First-principles data

r²SCAN predicts that BaMnO2Se (Cmcm, No. 63) has an elastic stiffness constant C11 of 147 GPa, an elastic stiffness constant C12 of 25.3 GPa, an elastic stiffness constant C13 of 29.7 GPa, an elastic stiffness constant C22 of 47.3 GPa, an elastic stiffness constant C23 of 41.7 GPa and an elastic stiffness constant C33 of 176 GPa.